DFT results

We ran HISS on an N dangling bond (backed by two Si and one Ga) with Se in place of the N near the interface of Si3N4 on the polar faces of GaN (1.4 Å into the amorphous Si3N4 from interface 1, the Ga face, (0001), of GaN against Si3N4) (remark: one site in one model; not checked against measurements) and found that its passivation reaction energy (negative if exothermic) exchanging atoms with trigonal Se and N2 molecules (Fermi level at mid-gap of GaN) is -0.52 eV.